## PbCaTi2O6 (space group I-42m)
MACE-MPA-0 (machine-learned potential) results
remark: without LO-TO splitting
top zone-centre optical mode: 777 cm^-1

## L10 NiCu, (001) biaxial strain, ε = -0.8%
DFT (PBEsol) results
remark: without LO-TO splitting
top zone-centre optical mode: 290 cm^-1

## LiCo6B4 (space group P-6m2)
MACE-MPA-0 (machine-learned potential) results
remark: without LO-TO splitting
top zone-centre optical mode: 567 cm^-1

## cubic KNbO3, (110) biaxial strain, ε = -0.75%
DFT (PBE) results
remark: without LO-TO splitting
top zone-centre optical mode: 484 cm^-1
lab value: unstrained KNbO3 (cubic, Pm-3m): highest zone-centre phonon = 826 cm⁻¹ (710 K, LO3 mode, IR reflectance)